r2SCAN+SOC predicts that Be substituting for Pt in L12 TiPt3 [Pm-3m] (1 in 24) has a substitution energy of 1.04 eV. PBEsol gives Ge substituting for P in CsNaPH [P3m1, #156] (dopant: Ge, 25%) a total spin magnetic moment of the cell of 1 Bohr magnetons and a maximum atom-resolved spin moment of 0.062 Bohr magnetons.